Simulation summary

| crystal | symmetry | functional | result |
|---|---|---|---|
| NaUI4Br2 | C2 | r2SCAN+U | average Bader charge of Na 0.88 e; average Bader charge of U 2.12 e; average Bader charge of I -0.47 e; average Bader charge of Br -0.57 e |
| Cr3Mn3B8 | Pmm2 | r²SCAN | average Bader charge of Cr 0.86 e; average Bader charge of Mn 0.89 e; average Bader charge of B -0.65 e |
| Ba2PtAgZn | P21/m | r²SCAN | average Bader charge of Ba 1.15 e; average Bader charge of Pt -1.26 e; average Bader charge of Ag -0.98 e; average Bader charge of Zn -0.06 e |
| La2CoScO6 | Fm-3m | r2SCAN+U | average Bader charge of La 2.15 e; average Bader charge of Co 1.53 e; average Bader charge of Sc 2.03 e; average Bader charge of O -1.31 e |
| C2H5F6N2Sb | P21/c | r2SCAN+rVV10 | average Bader charge of Sb 3.40 e; average Bader charge of C 0.71 e; average Bader charge of N -1.19 e; average Bader charge of H 0.38 e; average Bader charge of F -0.72 e |
| La2Pd2Ag | P4/mbm | r²SCAN | average Bader charge of La 1.47 e; average Bader charge of Pd -1.14 e; average Bader charge of Ag -0.65 e |
| Mg30CoCrO32 | P4/mmm | r2SCAN+U | average Bader charge of Mg 1.74 e; average Bader charge of Co 0.72 e; average Bader charge of Cr 1.79 e; average Bader charge of O -1.71 e |
| K2SrPbCl6 | P21/c | r2SCAN+rVV10 | average Bader charge of K 0.87 e; average Bader charge of Sr 1.62 e; average Bader charge of Pb 1.34 e; average Bader charge of Cl -0.78 e |
| Mo2CoRh5 | Amm2 | r²SCAN | average Bader charge of Mo 0.97 e; average Bader charge of Co 0.16 e; average Bader charge of Rh -0.42 e |
| Ta2NbC2 | C2/c | r²SCAN | average Bader charge of Ta 1.34 e; average Bader charge of Nb 1.34 e; average Bader charge of C -2.01 e |
| Na3WF8 | C2/c | r2SCAN+U | average Bader charge of Na 0.91 e; average Bader charge of W 3.18 e; average Bader charge of F -0.74 e |
| Ti4NbZn | C2/m | r²SCAN | average Bader charge of Ti 0.60 e; average Bader charge of Nb -1.05 e; average Bader charge of Zn -1.36 e |
| Ca3Np2PuN6 | C2/m | r²SCAN | average Bader charge of Ca 1.45 e; average Bader charge of Np 2.05 e; average Bader charge of Pu 1.92 e; average Bader charge of N -1.73 e |
| NiPO4 | C2 | r2SCAN+U | average Bader charge of Ni 1.52 e; average Bader charge of P 3.87 e; average Bader charge of O -1.35 e |
| AgHfVO5 | C2/c | r²SCAN | average Bader charge of Ag 0.72 e; average Bader charge of Hf 2.77 e; average Bader charge of V 2.29 e; average Bader charge of O -1.16 e |
| NbS3 | P21/m | r2SCAN+rVV10 | average Bader charge of Nb 1.90 e; average Bader charge of S -0.63 e |
| Ca3Pd3Al | Cmcm | r²SCAN | average Bader charge of Ca 1.35 e; average Bader charge of Pd -1.70 e; average Bader charge of Al 1.07 e |
| CuInSeS | Cc | r²SCAN | average Bader charge of Cu 0.48 e; average Bader charge of In 1.20 e; average Bader charge of Se -0.77 e; average Bader charge of S -0.91 e |
| AgCuGeSe3 | Cc | r²SCAN | average Bader charge of Ag 0.34 e; average Bader charge of Cu 0.44 e; average Bader charge of Ge 0.95 e; average Bader charge of Se -0.58 e |
| TiRhZnIn | F-43m | r²SCAN | average Bader charge of Ti 1.34 e; average Bader charge of Rh -1.40 e; average Bader charge of Zn -0.14 e; average Bader charge of In 0.20 e |
| Ce5C2Cl9 | P-1 | r2SCAN+U | average Bader charge of Ce 1.90 e; average Bader charge of C -1.32 e; average Bader charge of Cl -0.76 e |
| Ti4SnO10 | P-1 | r²SCAN | average Bader charge of Ti 2.38 e; average Bader charge of Sn 2.63 e; average Bader charge of O -1.22 e |
| YPdPtIn | P-6m2 | r²SCAN | average Bader charge of Y 1.80 e; average Bader charge of Pd -0.92 e; average Bader charge of Pt -1.34 e; average Bader charge of In 0.47 e |
| Mn2As3 | R-3c | r²SCAN | average Bader charge of Mn 0.76 e; average Bader charge of As -0.51 e |